DFT results

With PBEsol, we obtain for wurtzite MgSe in P63mc a Hill shear modulus of 14.47 GPa, an E_VRH of 39.46 GPa, a C11 of 69.21 GPa, a C12 of 41.34 GPa, a C13 of 35.83 GPa and a C33 of 68.09 GPa.

Calculations on ordered Sn₀.₂₅Si₀.₂₅Ge₀.₅ in Cm with PET-OMAD-S (machine-learned potential) yield a Hill shear modulus of 31.37 GPa, an E_VRH of 80.36 GPa, an isotropic Poisson ratio (VRH) of 0.281, an empirical-model Hv of 4.737 GPa, a polycrystalline longitudinal elastic wave velocity vl of 4.566 km/s and a transverse elastic wave velocity in the polycrystal of 2.521 km/s.

With MACE-MPA-0 (machine-learned potential), we obtain for Li3AlGa2O6 in C2/m a Hill shear modulus of 87.63 GPa, an E_VRH of 217.0 GPa, a highest Γ-point phonon frequency of the simulation cell of 590.8 cm⁻¹ and a LiAlO₂–LiGaO₂ mixing energy (R3̄m endmembers as reference) of 2.359 meV per atom.

With MACE-MPA-0 (machine-learned potential), we obtain for Li2PNO6 in R32 a Hill shear modulus of 11.58 GPa, an E_VRH of 30.55 GPa, a C11 of 64.73 GPa, a C12 of 26.57 GPa, a C13 of 3.55 GPa and a C33 of 60.46 GPa.

With PET-MAD-S 1.6+D3(BJ) (machine-learned potential), we obtain for Br5 Cd3 Cl1 in Cm a Hill shear modulus of 10.80 GPa, an E_VRH of 27.72 GPa, a highest Γ-point phonon frequency of the simulation cell of 200.9 cm⁻¹, a CdCl₂–CdBr₂ mixing energy (R3̄m endmembers as reference) of 1.839 meV per atom and an isotropic Poisson ratio (VRH) of 0.284.

With MACE-MPA-0+D3(BJ) (machine-learned potential), we obtain for CrAlO2Cl2 in Pmm2 a Hill shear modulus of 19.89 GPa, an E_VRH of 49.79 GPa and an isotropic Poisson ratio (VRH) of 0.252.

Calculations on Al2 As2 Ga1 In1 Sb2 in Fmm2 with PET-OMat-S (machine-learned potential) yield a Hill shear modulus of 28.82 GPa, an E_VRH of 72.81 GPa, a highest Γ-point phonon frequency of the simulation cell of 321.6 cm⁻¹ and a GaAlAsSb–InAlAsSb mixing energy (Pmm2 endmembers as reference) of -0.397 meV per atom.

In experiments on MgO (Fm-3m), the shear modulus is 130.8 GPa (periclase, single crystal, 298 K, Hill average from single-crystal moduli), the Young's modulus is 315 GPa (ceramic, 298 K, typical value), the C11 is 289 GPa (rock-salt), the C12 is 95.36 GPa (single crystal, 298 K), the C44 is 156.2 GPa (single crystal, ultrasonic) and the Poisson's ratio is 0.18 (cubic). Calculations on periclase (MgO) with PBE yield a Hill shear modulus of 120.0 GPa, an E_VRH of 285.2 GPa, a C11 of 275.3 GPa, a C12 of 91.17 GPa, a C44 of 143.3 GPa and an isotropic Poisson ratio (VRH) of 0.188.

Calculations on ordered ZnS₀.₈Se₀.₂ in R3m with Stillinger-Weber (force field) yield a Hill shear modulus of 27.10 GPa, an E_VRH of 73.31 GPa, a C11 of 118.4 GPa, a C12 of 63.26 GPa, a C13 of 63.39 GPa and a C33 of 130.0 GPa.

With SevenNet-0 (machine-learned potential), we obtain for Fe1 Ni1 S2 Tl1 in I4̄m2 (remark: not the ground state) a Hill shear modulus of 9.89 GPa, an E_VRH of 27.23 GPa, a C11 of 76.14 GPa, a C12 of 27.76 GPa, a C13 of 28.55 GPa and a C33 of 35.25 GPa.

Calculations on N1 S2 Se1 Tl3 in Cm with PET-MAD-S 1.6 (machine-learned potential) (remark: doubtful: it relaxed to a cell whose proportions differ from the given one's by over 8%) yield a Hill shear modulus of 6.99 GPa, an E_VRH of 19.03 GPa, a highest Γ-point phonon frequency of the simulation cell of 659.4 cm⁻¹, a Tl₃NSe₃–Tl₃NS₃ mixing energy (R3m endmembers as reference) of -2.866 meV per atom, an isotropic Poisson ratio (VRH) of 0.361 and a polycrystalline longitudinal elastic wave velocity vl of 2.087 km/s.

With PET-MAD-S 1.6 (machine-learned potential), we obtain for ordered Sc₀.₆Al₀.₄N in Immm a Hill shear modulus of 169.4 GPa, an E_VRH of 403.0 GPa, a highest Γ-point phonon frequency of the simulation cell of 741.8 cm⁻¹, an isotropic Poisson ratio (VRH) of 0.190, a polycrystalline longitudinal elastic wave velocity vl of 10.19 km/s and a transverse elastic wave velocity in the polycrystal of 6.309 km/s.

Calculations on CoCu in R-3m with PET-OMat-S (machine-learned potential) yield a Hill shear modulus of 70.24 GPa, an E_VRH of 185.1 GPa, a C11 of 305.2 GPa, a C12 of 137.3 GPa, a C13 of 87.25 GPa and a C33 of 292.2 GPa.

Calculations on Zr3GeO8 in P2/m with SevenNet-l3i5 (machine-learned potential) yield a Hill shear modulus of 87.49 GPa, an E_VRH of 228.8 GPa and a highest Γ-point phonon frequency of the simulation cell of 742.8 cm⁻¹.

Calculations on Ga4 Li2 Pt1 Rh1 in R3̄m with PET-MAD-S 1.6 (machine-learned potential) yield a Hill shear modulus of 25.94 GPa, an E_VRH of 71.55 GPa, a C11 of 175.4 GPa, a C12 of 73.44 GPa, a C13 of 48.35 GPa and a C33 of 198.0 GPa.

Calculations on In3GaSe4 in Cm with SevenNet-0+D3(BJ) (machine-learned potential) yield a Hill shear modulus of 12.81 GPa and an E_VRH of 33.92 GPa.

Calculations on Mo1 N2 Ti1 in P6̄m2 with MACE-MPA-0 (machine-learned potential) yield a Hill shear modulus of 140.6 GPa, an E_VRH of 371.5 GPa, a C11 of 580.6 GPa, a C12 of 240.0 GPa, a C13 of 189.9 GPa and a C33 of 723.8 GPa.

Calculations on Al5GaAs2Sb4 in C2 with PET-OMat-S (machine-learned potential) yield a Hill shear modulus of 31.24 GPa, an E_VRH of 78.17 GPa, a highest Γ-point phonon frequency of the simulation cell of 341.2 cm⁻¹, a Ga₃AsSb₂–Al₃AsSb₂ mixing energy (I4̄m2 endmembers as reference) of 4.428 meV per atom, an isotropic Poisson ratio (VRH) of 0.251 and an empirical-model Hv of 4.718 GPa.

With PET-OMat-S (machine-learned potential), we obtain for Lu1 Ni4 Sb4 Y3 in P4̄3m a Hill shear modulus of 60.15 GPa, an E_VRH of 148.4 GPa, a highest Γ-point phonon frequency of the simulation cell of 201.0 cm⁻¹, a LuNiSb–YNiSb mixing energy (F4̄3m endmembers as reference) of 1.03 meV per atom, an isotropic Poisson ratio (VRH) of 0.234 and a polycrystalline longitudinal elastic wave velocity vl of 4.769 km/s.

With EAM (force field), we obtain for Ag1 W2 in Fmmm a Hill shear modulus of 82.63 GPa, an E_VRH of 218.2 GPa, an isotropic Poisson ratio (VRH) of 0.321, a polycrystalline longitudinal elastic wave velocity vl of 4.472 km/s, a transverse elastic wave velocity in the polycrystal of 2.299 km/s and a ΘD (elastic) of 299.1 K.

Calculations on Co2 Ge1 Ni1 Si2 Ti3 in Pm with SevenNet-0 (machine-learned potential) yield a Hill shear modulus of 55.01 GPa, an E_VRH of 148.5 GPa, a highest Γ-point phonon frequency of the simulation cell of 385.4 cm⁻¹ and a Ti₃Co₂NiSi₃–Ti₃Co₂NiGe₃ mixing energy (Amm2 endmembers as reference) of -5.209 meV per atom.

With SevenNet-l3i5 (machine-learned potential), we obtain for In5GaPSb5 in Cm a Hill shear modulus of 15.32 GPa and an E_VRH of 40.75 GPa.

Calculations on InGaAlAs3 in P3m1 with SevenNet-0 (machine-learned potential) yield a Hill shear modulus of 22.01 GPa, an E_VRH of 57.81 GPa, a C11 of 86.49 GPa, a C12 of 38.28 GPa, a C13 of 32.35 GPa and a C33 of 86.28 GPa.

With PET-OMat-S (machine-learned potential), we obtain for ordered Hf₀.₅Ti₀.₅Si₂ in F222 a Hill shear modulus of 91.15 GPa and an E_VRH of 222.9 GPa.